r2SCAN predicts that Pd2CuSn2 (space group P-3m1) (on the lattice of Pd2AgSn2) has a lowest optical-branch frequency at the BZ center (negative for an imaginary mode) of 63.70 cm-1. r2SCAN gives Pb4SSe2Te (space group P4/mmm) (+1% biaxial strain in the (001) plane, other dimensions held) a lowest optical-branch frequency at the BZ center (negative for an imaginary mode) of -79.96 cm-1. r2SCAN predicts that Cs₂SCl₄IBr (space group I4mm) has a lowest optical-branch frequency at the BZ center (negative for an imaginary mode) of 38.18 cm-1. PET-OMat-S (machine-learned potential) predicts that Ti₂PtSi₂ (space group P4/mbm) has a lowest optical-branch frequency at the BZ center (negative for an imaginary mode) of 67.96 cm-1. rVV10 predicts that Bi2OTe2 (space group C2/m) has a lowest optical-branch frequency at the BZ center (negative for an imaginary mode) of 33.04 cm-1. PET-OMat-S+D3(BJ) (machine-learned potential) gives Ga₂BAs₂Sb (space group Imm2) a lowest optical-branch frequency at the BZ center (negative for an imaginary mode) of 70.05 cm-1, a direction-averaged lattice contribution to the thermal conductivity at room temperature of 28.26 W/m-K and a mean phonon thermal conductivity κph at room temperature, excluding phonon-isotope scattering of 28.95 W/m-K. HISS predicts that L10 iron platinum (space group P4/mmm) has a lowest optical-branch frequency at the BZ center (negative for an imaginary mode) of 168.9 cm-1. r2SCAN gives Ta₂PdSb₃ (space group P4̄m2) a lowest optical-branch frequency at the BZ center (negative for an imaginary mode) of 75.65 cm-1.